{"compound": "wurtzite AlN", "space_group": "P63mc, #186", "system": "Ga_{Al}–Li_{Al}, charge +1, spin 3/2, about Cs symmetry, nucleus: N with 2 Al at 1.89 Å, 1 Ga at 1.96 Å and 1 Li at 2.08 Å, 3.48 Å from the atom with the most spin", "method": "DD-PBE0 on HSE06 geometries", "a_iso(¹⁴N) [MHz]": 6.51, "¹⁴N anisotropic hyperfine constant b (A∥ = a + 2b) [MHz]": 11.0, "e²Qq/h (¹⁴N) [MHz]": 4.97, "N↑ − N↓ in the atom's Voronoi cell [electrons]": 0.701}
{"compound": "CH4 adsorbed on Rh(211) precovered with 7.5 CH3 per nm²", "system": "1.07 nm² cell", "method": "rev-vdW-DF2", "C–H bond length in the adsorbate [Å]": 1.10}
{"compound": "adsorbate-free Cu (111) facet", "system": "C atom (bonded to 3 H and N; one of 2 alike) of intact adsorbed SiH3(NMe2), θ = 1.14 nm⁻²", "method": "r2SCAN on r2SCAN+rVV10 geometries", "Bader atomic charge q(C) in the electronic ground state [e]": 0.31, "Bader charge on C in the core-hole state, including the charge of the hole [e]": -0.79, "extra electrons in the adsorbate's Bader volumes with the core hole relative to the ground state (overestimate of charge transfer)": 0.52}
{"compound": "gas-phase formation of WH3(O)F and HF from WH2(O)F2 and H2 by protonolysis", "method": "r2SCAN-D4//ωB97X-D3(BJ) (ωB97X-V for some structures)", "remark": "the same calculation in ωB97M-V missed its lab check on activation energies", "activation enthalpy at 298 K relative to the separated reactants on the singlet surface [kJ/mol]": 103.7}
{"compound": "perovskite CaTiO3 with 1 Ga and 1 Ta both substituting for Ti per 8 formula units", "system": "lowest-energy configuration found, zero stress, space group P1, pseudocubic axes a ≤ b ≤ c, single-domain response at 0 K and constant strain", "method": "PBEsol", "remark": "the same calculation in r2SCAN+rVV10 missed its lab check; a very soft mode makes the permittivity uncertain along one axis; functionals disagree over twofold along one direction; the cell is polar, so this may be a frozen ferroelectric's response; r2SCAN+rVV10 overestimates undoped CaTiO3's permittivity", "⟨ε_s⟩": 257, "static dielectric constant ε_0 in the a direction": 216, "static dielectric constant along b": 451, "static dielectric constant along c": 105}
{"compound": "Cr-doped wurtzite GaN with Cr on 8.33% of cation sites", "system": "zero pressure, one Ga44Cr4N48 SQS", "method": "HSE06", "remark": "this method missed its lab check", "computed bandgap energy (counting any defect levels) [eV]": 1.9}
{"compound": "pristine monoclinic HfO2(001)", "system": "F atom (bonded to 2 Hf of the surface) of reacted SiF4 (split into F3Si (on Hf and O) and F (on Hf)), θ = 0.95 nm⁻²", "method": "HSE06 ΔSCF on r2SCAN+rVV10 geometries", "remark": "not checked against measurements; the surface is metastable, as it has a lower form; other products may be lower", "ΔBE(F 1s) vs. F bonded to Si in SiF4(g) [eV]": -4.01}
{"compound": "amorphous InGaZnO4", "system": "O atom (bonded to 3 Ga; 3.97 Å from the defect) at an O vacancy (charge +2; the missing O was bonded to 1 In and 2 Zn; nearest metals Zn at 2.0 Å, In at 2.2 Å, Zn at 2.4 Å, Ga at 2.7 Å and Ga at 2.7 Å)", "method": "HSE06 on r2SCAN geometries", "remark": "such values missed their lab check; a learned potential made the glass", "¹⁷O NMR quadrupolar coupling parameter C_Q [MHz]": 5.23}
{"compound": "a-SiO2 with OH coverage of 4.1 nm⁻²", "system": "C atom (in a molecule with no bond to the surface; bonded to 3 H and N) of intact adsorbed MeNH2, θ = 0.69 nm⁻²", "method": "r2SCAN on r2SCAN+rVV10 geometries", "remark": "one small patch, and a learned potential made the glass; the surface is metastable, as it has a lower form", "Bader atomic charge q(C) in the electronic ground state [e]": 0.32, "Bader charge on C in the core-hole state, including the charge of the hole [e]": -0.76, "extra electrons in the adsorbate's Bader volumes with the core hole relative to the ground state (overestimate of charge transfer)": 0.08}
{"compound": "otherwise unpassivated InSb(110) surface", "system": "reaction Cl* + H* → HCl(g) (recombinative desorption) at two top atoms that face each other across a trough (In-Cl and Sb-H), 1.80 nm² slab cell", "method": "HSE06-D3(BJ)//r2SCAN+rVV10", "remark": "not checked against measurements", "reaction energy ΔE_r to the isolated products [eV]": 0.80, "surface reaction energy excluding product desorption [eV]": 0.31, "desorption energy of the gaseous product [eV]": 0.50}
{"compound": "amorphous In-Ga-O with In:Ga = 1:2", "system": "O atom (of a hydroxyl; neighbours Ga at 1.90 Å (which has 4 O), Ga at 1.95 Å (5 O); H at 1.002 Å; 1.0 Å from the defect) at interstitial H (charge +1; as a hydroxyl; nearest metals Ga at 2.2 Å, Ga at 2.4 Å, Ga at 2.5 Å, In at 2.9 Å and Ga at 3.3 Å), broadening of 1 eV, energy axis shifted so the ZnO peak matches experiment", "method": "r2SCAN with a full core hole", "remark": "such values missed their lab check; a learned potential made the glass", "E_onset (O K-edge, σ = 0.25 Mb) [eV]": 533.61, "intensity-weighted mean energy of the O K-edge absorption (528–548 eV) [eV]": 539.90, "photon energy of the 1st of 2 absorption maxima at the oxygen K edge [eV]": 537.2, "energy of the 2nd of 2 peaks in the O K-edge XANES [eV]": 539.9}
{"compound": "beta-Ga2O3", "space_group": "C2/m", "system": "Zn on Ga's site next to interstitial Li, charge +2, spin 1, on the Ga site with 4 O at a mean 1.84 Å, about Cs symmetry", "method": "DD-PBE0 on HSE06 geometries", "total gallium spin population [electrons]": -0.04, "total lithium spin population [electrons]": 0.01, "total oxygen spin population [electrons]": 2.04, "total zinc spin population [electrons]": 0.00}
{"compound": "bare (0001)-oriented Ru", "system": "band of the rock of CH2 bonded to C and three Ru (one mode per cell) at the reacting site before the step Et* + H* → C2H6 (earlier: C2H6 dissociates at a bond to H), lateral cell size 1.0 nm²", "method": "PBEsol", "remark": "not checked against measurements", "infrared intensity per cell for polarization perpendicular to the surface [km/mol]": 0.0}
{"compound": "a-InGaZnO (In:Ga:Zn = 1:2:1)", "system": "O atom (bonded to 3 Ga; 2.24 Å from the defect) at interstitial H (charge -1; as a hydroxyl; nearest metals Ga at 2.5 Å, In at 2.7 Å, In at 3.0 Å, Ga at 3.1 Å and Zn at 3.1 Å)", "method": "LAK on r2SCAN geometries", "remark": "such values missed their lab check; a learned potential made the glass; it may ionize in a larger cell; metals trap two of the electrons, and in HSE06 such forms are almost never as stable as charge +1", "¹⁷O NMR quadrupolar coupling parameter C_Q [MHz]": 3.04}
{"compound": "alpha-Al2O3", "system": "C_{O}–Hf_{Al}, charge 0, spin 1/2, about C1 symmetry, nucleus: O with 4 Al at 1.85 to 2.01 Å, 2.67 Å from the atom with the most spin", "method": "r2SCAN on HSE06 geometries", "remark": "in a test radical the isotropic part was over 25% off the all-electron value", "isotropic ¹⁷O HFCC [MHz]": -14.4, "electron–nuclear dipolar coupling constant T for ¹⁷O (A∥ = A_iso + 2T) [MHz]": -5.61}
{"compound": "terminal O atom attached to only one Al near the a-Al2O3/monolayer MoS2 heterointerface", "system": "0.9 Å into the amorphous Al2O3 from interface 2, total charge 0, reaction: O-H → bare O + H on a nearby anion", "method": "RPBE", "remark": "one path at one site in one model; not checked against measurements", "energy difference between final and initial states, E_f − E_i [eV]": 2.90}